Calculated properties

crystal & space group & case & method & result \\
\hline
KLiMnO2 & C2/m & spins ferromagnetic & DFT (PBEsol) & lattice parameter along the a axis 10.86 Å; lattice parameter b 3.407 Å; c lattice constant 8.283 Å; crystallographic density D$_x$ 3.325 g/cm3; ⟨d$_{NN}$⟩ 2.153 Å; angle β between the conventional lattice vectors a and c 119.9 degrees \\
NbCu$_3$Al & #63 & - & SG4 & electronic density of states near the Fermi level (within about 0.2 eV) 0.462 states/eV per atom \\